First-principles data

HSE06 predicts that Sc3SiTe2 (space group Immm) has a Debye temperature (elastic) of 348.9 K.

HSEsol gives Ba3Cd3SbAs2H3 (space group R3) a Debye temperature (elastic) of 255.8 K.

PET-OMat-S (machine-learned potential) gives In$_{2}$AlAs$_{2}$Sb (space group Imm2) a Debye temperature (elastic) of 245.5 K.

PBEsol predicts that LaIrPt (space group P-6m2) has a Debye temperature (elastic) of 214.2 K.

r2SCAN gives TlPbGaF6 (space group P3) a Debye temperature (elastic) of 178.9 K.

GFN1-xTB (tight binding) gives Ge3C (space group P63mc) a Debye temperature (elastic) of 311.8 K.

SevenNet-l3i5 (machine-learned potential) gives MoCo$_{4}$Rh$_{2}$Ga intermetallic (space group P4/mmm) a Debye temperature (elastic) of 368.6 K.

PBEsol predicts that EuSnSeTe (space group R-3m) has a Debye temperature (elastic) of 206.7 K.